{"compound": "HgBeTe2", "space_group": "I-42d", "method": "Boltzmann equation in the hybrid HSE06", "proportion of lattice thermal conductivity due to interband phonon tunnelling at 300 K (Boltzmann transport, HSE06) [%]": 3.00, "lattice thermal conductivity anisotropy ratio κ_max/κ_min at 300 K (BTE, HSE06)": 1.09, "smallest eigenvalue of κ_lat (HSE06, phonon BTE, T = 300 K) [W/(m K)]": 2.19, "average phonon linewidth-to-frequency ratio at 300 K from the Boltzmann transport equation with HSE06 [%]": 1.90, "HSE06 lattice thermal conductivity κ_lat at 300 K, averaged over x, y and z [W/(m K)]": 2.31}
{"compound": "AgIn₁₄Mg", "space_group": "P4/mmm, No. 123", "method": "r2SCAN meta-GGA", "ρ [g/cm^3]": 7.20, "E_coh [eV atom⁻¹]": 2.39, "Fermi-level density of states [per eV per atom]": 0.35}
{"compound": "GaN", "method": "derived from AMSET without the carriers' screening of phonons (r2SCAN's bands fitted to HSE06's, with spin-orbit coupling), and from the phonons' Boltzmann equation (r2SCAN)", "n-type zT_max at 600 K with κ_lat extrapolated from 300 K": 0.0022}
{"compound": "V2GeC", "space_group": "P63/mmc", "method": "r2SCAN, for the best-conducting or the mean polarisation", "remark": "above a zero of ε1 at 0.53 eV that is too damped to count", "lowest plasmon energy (best-conducting or mean polarization) [eV]": 19.57}
{"compound": "Cu₃Ni(010) surface", "space_group": "Cmmm, No. 65", "method": "r2SCAN meta-GGA", "surface energy σ [J/m^2]": 1.67}
{"compound": "AsGeLa₄Te₂", "space_group": "P2/m, No. 10", "method": "r2SCAN meta-GGA", "difference in reflectivity between polarization directions at a wavelength of 633 nm [points]": 3, "color coordinate difference a* − b*": 1.9}
{"compound": "Er₄Si₃", "space_group": "I4̄3d, No. 220", "method": "Boltzmann equation in the hybrid HSE06", "remark": "without scattering by electrons; metallic, and in good metals electrons carry most of the heat; the lattice part leaves out scattering by electrons, so may be too high", "lattice thermal conductivity anisotropy ratio κ_max/κ_min at 300 K (BTE, HSE06)": 1.00, "smallest eigenvalue of κ_lat (HSE06, phonon BTE, T = 300 K) [W/(m K)]": 6.78, "average lattice thermal conductivity at 300 K from the Boltzmann transport equation (HSE06) [W/(m K)]": 6.78}
{"compound": "wurtzite ZnTe", "space_group": "P63mc", "method": "HSEsol", "electronic contribution to the dielectric constant": 7.32, "min ω_opt(Γ) [cm^-1]": 42, "top of the phonon spectrum at Γ with the LO–TO correction applied [cm^-1]": 211, "expt.": "ZnTe (cubic, F-43m): electronic permittivity = 7.3 (300 K)"}
{"compound": "Ag2Al2Te3Se", "space_group": "C2", "system": "start: HSE06", "method": "G0W0@HSE06 (with r2SCAN's spin-orbit coupling added)", "smallest direct quasiparticle gap from G0W0 on top of HSE06, including SOC [eV]": 2.36, "smallest vertical gap relative to the band gap E_g, both from HSE06-based G₀W₀ with spin-orbit effects included [eV]": 0.00}
{"compound": "S₄SiZn₂", "space_group": "I4̄, No. 82", "system": "temperature: 600, bands: hse06, carriers: holes, doping: 19", "method": "perturbation theory (r2SCAN)", "clamped-ion permittivity ε_∞ used for AMSET transport calculations": 5.3}
{"compound": "Mn2Pd3", "space_group": "I4/mmm", "system": "j: 0.4, double counting: fixed, bands: r2scan, kelvin: 600", "method": "r2SCAN+DMFT at 600 K with J = 0.4 eV and a fixed double counting, paramagnetic, with an assumed rate for phonons", "DMFT resistivity in the paramagnetic state at 600 K [μΩ-cm]": 118, "paramagnetic-state thermoelectric power at 600 K from dynamical mean-field theory [uV/K]": -0.5}
{"compound": "Cd₂Li₂O₃(0001) surface", "space_group": "R3̄m, No. 166", "method": "r2SCAN meta-GGA", "E_vac − E_VBM [eV]": 3.92}
{"compound": "Cu4Zn3Ga2", "space_group": "P4/mmm", "method": "r2SCAN meta-GGA", "ρ [g/cm^3]": 8.12, "energy above the convex hull of competing phases [meV atom⁻¹]": 24, "E_coh [eV atom⁻¹]": 2.95, "Fermi-level density of states [per eV per atom]": 0.23}
{"compound": "Ca₃Ga₄O₉", "space_group": "Cmm2, No. 35", "method": "HSE06 hybrid DFT", "formation energy per atom [eV atom⁻¹]": -2.42}
{"compound": "CaTi2N3", "space_group": "Immm", "method": "r2SCAN+DMFT at 600 K with no U on the anions", "DMFT-calculated visible light transmission (VLT) through a 10 nm metal layer [%]": 63, "flat-surface solar absorptivity calculated by DMFT [%]": 68.2, "DMFT reflectance at 5000 nm [%]": 90, "band gap in the paramagnetic state (DMFT optics) [eV]": 0.0}
{"compound": "NaZn2AlS4", "space_group": "I-42m", "method": "r2SCAN+rVV10", "cell volume per atom [Å³ per atom]": 20.8}
{"compound": "Cu₂GaHf(112̄0) surface", "space_group": "P6₃/mmc, No. 194", "method": "DFT (PBEsol)", "vacuum work function [eV]": 4.71}
{"compound": "HfS₆Zr", "space_group": "Pm, No. 6", "method": "rev-vdW-DF2", "net magnetic moment μ [μB per atom]": 0.00}
{"compound": "CCr₂LaSi₂", "space_group": "P4/mmm, No. 123", "method": "r2SCAN meta-GGA", "modulus of rigidity [GPa]": 101, "Young's modulus [GPa]": 246}
{"compound": "Y2O2(O2)", "space_group": "C2/m", "method": "HSE06 hybrid DFT", "calculated E_g (direct) [eV]": 5.87, "ρ [g/cm^3]": 5.22, "energy above the convex hull of competing phases [meV atom⁻¹]": 27}
{"compound": "LiNb₁₀O₁₈", "space_group": "P2₁/c, No. 14", "method": "r2SCAN meta-GGA", "formation energy per atom [eV atom⁻¹]": -2.66}
{"compound": "LaPRh₃", "space_group": "P4mm, No. 99", "method": "r2SCAN meta-GGA", "calculated energy band gap [eV]": 0.00}
{"compound": "BiCuTe₂", "space_group": "P3m1, No. 156", "method": "r2SCAN+rVV10", "minimum optical vibrational frequency [cm^-1]": 41, "top of the phonon spectrum at Γ with the LO–TO correction applied [cm^-1]": 164}
{"compound": "CdSc2Se4", "space_group": "Fd-3m", "method": "AMSET without the carriers' screening of phonons (r2SCAN's bands fitted to HSE06's, with spin-orbit coupling)", "μ_p at 600 K from AMSET [cm²/(V s)]": 13, "(S²σ)_max for hole doping (AMSET, T = 600 K) [μW/(cm K²)]": 7.7, "AMSET-predicted Seebeck coefficient α at n_h = 10¹⁹ cm⁻³ and T = 600 K [uV/K]": 381, "figure of merit zT at 600 K and optimal hole doping, using an assumed value of κ_l": 0.35, "hole mobility μ_h at 600 K along the second-highest-mobility axis (AMSET) [cm²/(V s)]": 13, "inverse hole lifetime due to polar phonons in the impurity-free crystal at 600 K [per ps]": 187.6}